First-principles data

RPBE ΔSCF on r2SCAN+rVV10 geometries gives an O atom (in Cl3OW; bonded to W, and to Si of the surface) of reacted WOCl4 (split into Cl3OW (on Ni and Si) and Cl (on Si)) on bare NiSi (010) substrate (Pnma axes, b < a, c) (coverage 0.89 per nm²) (remark: its lab check passed, but had no case like this; the thin slab distorts; the surface is metastable, as it has a lower form; other products may be lower) an EB(O 1s) (EF = 0, calibrated to one experimental line) of 530.72 eV. r2SCAN molecular dynamics predicts that one impact of a neutral 15 eV Ar atom on bare monoclinic HfO2(-111) (incident along the normal, aimed at a point 0.1 Å from the highest atom, which is O, on a line that passes 0.10 Å from O at the top and 1.82 Å from Hf 0.9 Å below the top, slab at 0 K, depths below the host's highest atom, negative above it) (remark: one trajectory, not a mean) has a change in potential energy ΔU at t = 93.8 fs of 8.96 eV, a change in potential energy ΔU at t = 120.8 fs of 7.65 eV, a change in potential energy ΔU at t = 162.8 fs of 7.37 eV and a change in potential energy ΔU at t = 204.8 fs of 8.18 eV. PBEsol on rescaled r2SCAN geometries (VASP) gives carbon on a gallium site at a coherent twin boundary (CTB) on (111) in GaAs (F-43m) (a rotation twin, charge +1, relative to its site in the bulk on the polar fault's lower-energy side) (remark: not checked against measurements; uncertain by about 0.005 eV from the potential step across the fault) a site energy at 1.2 Å from the fault center toward the anion face (hexagonal stacking) of 0.018 eV and a site energy ΔE in a cubic stacking environment, 2.0 Å from the centre of the planar defect towards the cation-terminated face of -0.039 eV. HSE gives a peroxide center from intrinsic hole trapping (q = +2) in low-density amorphous InGaZnO4 at 5.53 g/cc (on atoms within a few Å of an O site at the top of the valence band, originally bonded to Zn at 1.89 Å, Zn at 1.91 Å, In at 2.13 Å) (remark: a learned potential made the glass; not checked against measurements, and a related check on crystals missed; a single hole may be bound too weakly; one site in one model) an effective U of the defect of -0.14 eV. PBE0-D3(BJ)//ωB97X-D3(BJ) gives the insertion channel of the gas-phase SiH2 + Ga(CH3)3 reaction leading to Ga(SiH2CH3)(CH3)2 a ΔH_rxn at 298 K of -262.3 kJ mol⁻¹. harmonic transition-state theory on r2SCAN+rVV10//rev-vdW-DF2 predicts that the Langmuir-Hinshelwood step hfac* + H2O2* → Hhfac* + OOH* on Rh(111) (Hhfac: hexafluoroacetylacetone (enol), hfac: hexafluoroacetylacetonate) (remark: the same calculation in rev-vdW-DF2 missed its lab check on barriers; a bond is so stretched that an adsorbate may be little more than its pieces; the slab's lower magnetic state isn't used) has a log10(k_rev/s⁻¹) at 300 °C, per site at unit coverages of 9.6. transition-state theory on ωB97M(2)//ωB97M-V gives the gas-phase reaction B(nPr)3 → BH(nPr)2 + propene (remark: not checked against measurements; the saddle lies below the separated products) a log10 of the HPL rate constant k∞ in s⁻¹ at 200 °C of -1.0, a log10 of the HPL rate constant k∞ in s⁻¹ at 300 °C of 1.4 and a log10 of the HPL rate constant k∞ in s⁻¹ at 400 °C of 3.1. ωB97M-V//ωB97X-D3(BJ) predicts that the gas-phase ion-pair formation e⁻ + ZnMe(OMe) → Zn(OMe)⁻ + CH3⁺ + e⁻ (remark: not checked against measurements) has a thermochemical threshold at 0 K of 11.30 eV. ωB97M-V/SMD//B3LYP-D4 predicts that intermediate 1 for Si-N cleavage of Si(NHSiH3)(NH2)2-NH2 (Si3N4 cluster model) by H3PO4 in aqueous solution (3 further explicit waters, etchant at 1 mol/L, associative path; at this point: adduct) has a Wiberg bond order between the central Si and the leaving N of 0.45, a charge of the central Si in Knizia's intrinsic atomic orbital scheme of 1.72 e, a charge of the departing N atom in the intrinsic atomic orbital basis of -0.77 e and a Wiberg index of the Si–O bond just formed of 0.42. r2SCAN on r2SCAN+rVV10 geometries gives a surface N atom (bonded to 2 H and Si, and to Si of the adsorbate; donating an H bond to N; level with the adsorbate-free surface's top heavy atom) beside intact adsorbed SiCl2 on β-Si3N4(0001) (6.0 NH2/nm², 6.0 NH/nm²) (coverage 0.67 per nm²) (remark: at best metastable, as a reacted form is lower) an atoms-in-molecules (AIM) charge on N in the ground state of -1.77 e and a N Bader charge (core-hole state, incl. hole charge) of -1.54 e. r2SCAN+rVV10 predicts that In single atom on freestanding 1H-MoS2 (monolayer) with a 21.8° tilt grain boundary of 5-7 dislocation cores and Mo-Mo bonds (remark: not checked against measurements) has a penetration barrier through the sheet from the landing site of 3.07 eV. r²SCAN gives the hcp Ru(0001) / Ca-terminated CrB-type CaSi(010) junction (listed from the bottom up, matched at 6:2 surface cells, strained by up to 2%, close-packed rows parallel) (remark: an idealized interface; a lower structure may exist) a bottom Ru net Bader charge per unit interface area of -6.1 e/nm² and a net Bader charge per area of the upper CaSi of 6.1 e/nm². ωB97X-D3(BJ) predicts that gaseous Si2H5(NiPr2) (name: (diisopropylamino)disilane) has a zero-point vibrational energy (ZPVE) of 6.513 eV. PBE0-D3(BJ)//ωB97X-D3(BJ) predicts that the gas-phase electron–CFBrI collision process yielding the CFBr⁺ fragment ion, a neutral I atom and 2 free electrons (remark: not checked against measurements) has a thermochemical threshold at 0 K of 11.20 eV. rev-vdW-DF2 gives the band of the symmetric N-C stretch of CH3 bonded to N (mixed with the rock of CH3 bonded to N; one mode per cell) at the reacting site after the step O-H* + Mo(NtBu)2(NMe2)2 → O-Mo(NtBu)2(NMe2)* + HNMe2 on hydroxylated α-cristobalite SiO2(101) (single silanols, 4.9 OH/nm²) (1.6 nm² cell) (remark: not checked against measurements; the product may have lower forms) an infrared intensity I⊥ (per cell, field perpendicular to the surface plane) of 23 km/mol. GGA-PBEsol predicts that amorphous Cu20Si80 (melt-quenched) (remark: not fully relaxed; a learned potential made the glass) has a typical nearest-neighbour Cu–Cu separation of 2.50 angstrom, a typical distance from Cu to its nearest Si neighbor of 2.35 angstrom and a typical nearest-neighbour Si–Si separation of 2.34 angstrom.